DFT results

- interstitial H in amorphous In-Mg oxide (In:Mg = 5:1): hybrid DFT (HSE06) (remark: a learned potential made the glass; not checked against measurements) σ_sites of the minimum single-hop proton hopping barrier to another O, q = +1 0.17 eV
- interstitial F in amorphous In-Zn-O with an In/Zn atomic ratio of 1/2: DFT (r2SCAN) (remark: a learned potential made the glass; not checked against measurements; a lower hop is often missed; one hop doesn't show how mobile it is) σ(E_a) over sites, lowest single hop of F, q = -1 0.38 eV
- amorphous indium aluminum zinc oxide (In:Al:Zn = 3:1:2 in atomic ratio) with interstitial hydrogen: DD-PBE0 (remark: a learned potential made the glass; not checked against measurements; in r2SCAN it would probably ionise first at some sites) σ of the lowest single-hop E_m over sites (H transfer from metal to metal, charge -1) 0.40 eV
- interstitial O in amorphous In-Ga-Zn oxide (In:Ga:Zn = 2:1:2): hybrid DFT (HSE06) (remark: a learned potential made the glass; not checked against measurements; it may sooner change its charge at most sites; a lower hop is often missed) standard deviation over sites of the lowest single-hop barrier (charge 0, the O-O bond passes to another pair of O) 0.18 eV
- an O vacancy holding one H in amorphous In-La oxide (In:La = 5:1): DD-PBE0 (remark: a learned potential made the glass; not checked against measurements; in r2SCAN it would probably ionise first at some sites) σ of the lowest single-hop energy barrier over sites, metal-bound H → hydroxyl, charge +1 0.33 eV, σ of the lowest single-hop E_m over sites (H transfer from metal to metal, charge +1) 0.43 eV
- O vacancy holding two H in amorphous Ga-Zn oxide (Ga:Zn = 1:1): HISS (remark: a learned potential made the glass; not checked against measurements) site-to-site variation (1σ) in the lowest single-hop activation barrier for 2 metal–H → metal–H + hydroxyl with net charge 0 0.17 eV
- interstitial H in amorphous In-Sn-O with an In/Sn atomic ratio of 5/1: HSE06 (relaxed in HSE06) (remark: a learned potential made the glass; not checked against measurements; in r2SCAN it would probably ionise first at most sites; a larger cell would probably lower r2SCAN's barrier at some sites) σ of the lowest single-hop E_m over sites (H transfer from metal to metal, charge -1) 0.47 eV